* AbC BaC-stacked PtSSe on SnS2, with PtSSe ordered S-Pt-Se from the bottom, stacking listed bottom to top, anions in uppercase, layers strained to a common in-plane lattice constant: optB86b-vdW (remark: not checked against measurements) electrostatic potential step (vacuum above minus below) 498.7 mV, interlayer shear mode of rigid layers 20.1 cm-1, interlayer breathing mode of rigid layers 29.1 cm-1
* polar orthorhombic (Pca21) Hf0.5Zr0.5O2 with Sn on 6.25% of the cation sites, clamped to the polar phase's (111) plane at -2% biaxial strain, in its own lowest orientation, one quasi-random Hf15Zr15Sn2O64 cell: HSE06 on r2SCAN+rVV10 geometries (remark: not checked against measurements) energy relative to the polar Pca21 film -0.5 meV per formula unit
* cubic gold (Fm-3m, #225), Y on Au's site at the coherent twin boundary on (111): r2SCAN (VASP) (remark: this method missed its lab check; no larger than its uncertainty) change in the fault energy per 1% of sites (estimated for a dilute random solution) 0.2 mJ/m²
* transition state of the gas-phase oxidative addition Pt(CH3)2(cod) + Cl2 → Pt(CH3)2(cod)Cl2, singlet path; cod: 1,5-cyclooctadiene: ωB97X-D3(BJ) Cl-Cl distance (breaking bond) 3.27 Å, Cl-Cl Mayer bond order (breaking bond) 0.04, Pt-Cl distance (shorter forming bond) 2.24 Å, Pt-Cl Mayer bond order (shorter forming bond) 1.03, Pt-Cl distance (longer forming bond) 4.42 Å, Pt-Cl Mayer bond order (longer forming bond) 0.08
* O vacancy near the interface of an amorphous Al2O3 layer on a WSe2 monolayer, distance to interface 2 = 2.5 Å, in a-Al2O3, Al coordination number 3: TASK (remark: one site in one model; a metastable level in HSE06; not converged with the cell's size; a lower structure may be missing; the same calculation in HSE06 missed its lab check) transition level above valence band of monolayer WSe2 (+2/+1) 0.85 eV
* gaseous MgBr2, name: magnesium dibromide: binary-encounter-Bethe (BEB) theory on G0W0 levels//ωB97X-D3(BJ) (remark: not checked against measurements) total electron-impact ionization cross section at 100 eV 10.3 Å², total electron-impact ionization cross section at 200 eV 7.49 Å², total electron-impact ionization cross section at 500 eV 4.11 Å², total electron-impact ionization cross section at 1000 eV 2.42 Å²
* HZO (Pc, #7), Sc_Hf–Sc_Hf pair, polar orthorhombic phase, Hf and Zr in alternate (001) planes, charge -1, spin 1/2, about C1 symmetry, nucleus: Sc with 7 O at 2.06 to 2.30 Å, part of the defect, 2.25 Å from the atom with the most spin: HSE06 (remark: this charge is never the stable one) net spin on the atom (in its Voronoi cell) -0.010 electrons, net s spin on the atom (in its PAW sphere) -0.001 electrons, net p spin on the atom (in its PAW sphere) -0.002 electrons, net d spin on the atom (in its PAW sphere) -0.010 electrons
* amorphous indium gallium zinc oxide with an atomic ratio of In:Ga:Zn = 1:1:4, O atom (bonded to 1 In, 1 Ga and 2 Zn at 1.87 to 2.28 Å), quenched structure 6, no defects: r2SCAN with semicore states (remark: such values missed their lab check; a learned potential made the glass) quadrupole coupling C_Q of ¹⁷O 1.51 MHz
* a-SiO2 with 4.1 OH/nm², etch step (*O)3Si(OH) + HF(g) + NH3(g) → (*O)2SiF(OH) + *OH + NH3(g) (HF breaking the Si-O back bond, with NH3 as the proton's relay), at one SiO₄ unit with initial-state Si–O distances of 1.60, 1.63, 1.64 and 1.64 Å, lateral cell area 1.45 nm²: r2SCAN+rVV10 (remark: a proton is already shared or passed in the adsorbed state; one patch of a glass that a learned potential made; one site of one small amorphous model; the surface is metastable, as it has a lower form) zero-point correction to the co-adsorption energy of both molecules before reaction 0.17 eV
* clean InP(110), etch step *PH2 + *PH → *P + PH3(g) (PH3 forming from PH2 and a neighbouring PH; once the site has reacted with 3 HCl), 1.47 nm² supercell: RPBE//r2SCAN+rVV10 (remark: not checked against measurements; a higher saddle may lie on the way; the initial surface may have a lower form; the reference surface relaxed to a lower form; the saddle covers only a later part of the step) activation barrier (from the start of the path) 0.60 eV
* amorphous indium gallium zinc oxide with an atomic ratio of In:Ga:Zn = 1:4:1, O atom (bonded to 1 In, 1 Ga and 1 Zn; 3.40 Å from the defect) at interstitial H (charge -1; as H on metal; nearest metals In at 1.9 Å, Ga at 1.9 Å, Zn at 2.6 Å, Ga at 2.8 Å and Zn at 3.1 Å): r2SCAN (remark: not checked against measurements; a learned potential made the glass; usually not the lowest form at this charge; includes a lasting rearrangement of the glass; without the cell's charged background, about 0.2 eV higher per unit of positive charge; with the core hole its sign may differ) initial-state O 1s binding-energy shift (relative to its element's mean in the defect-free film) -0.29 eV, initial-state O 1s binding-energy shift (relative to the same atom without the defect) 0.09 eV
* amorphous indium gallium zinc oxide with an atomic ratio of In:Ga:Zn = 2:1:3, Zn atom (bonded to 4 O; 3.54 Å from the defect) at an O vacancy (charge +2; the missing O was bonded to 2 Ga and 2 Zn; nearest metals Ga at 2.1 Å, Zn at 2.2 Å, Zn at 2.4 Å, Ga at 2.4 Å and Zn at 3.2 Å): LAK on r2SCAN geometries (remark: such values missed their lab check; a learned potential made the glass) quadrupole coupling C_Q of ⁶⁷Zn -26.6 MHz